Calculated properties

Q: What does r²SCAN+rVV10 and r²SCAN give for Ba2ZnBi2 (Ibam, no. 72)?
A: The Tr(ε_∞)/3 is 12.06.

Q: What does r²SCAN give for K3LaTe2O9 (P63/mmc, no. 194)?
A: The Tr(ε_∞)/3 is 3.15.

Task: estimate the r²SCAN result for BiNbO4 (Cmc21, no. 36).
Answer: Tr(ε_∞)/3 5.90

Q: What does r²SCAN give for Ca3GeO (Pnma)?
A: The Tr(ε_∞)/3 is 12.95.

Q: What does r²SCAN give for CsGa3 (I-4m2, no. 119)?
A: The Tr(ε_∞)/3 is 28.14.

Task: estimate the r²SCAN result for Cs3As5O9 (P31m, no. 157).
Answer: Tr(ε_∞)/3 2.90

Task: estimate the r²SCAN+rVV10 and r²SCAN result for As2Se2S (R3m, no. 160).
Answer: Tr(ε_∞)/3 24.58

Q: What does r²SCAN give for Cu2CdGeSeS3 (Cm)?
A: The Tr(ε_∞)/3 is 8.83.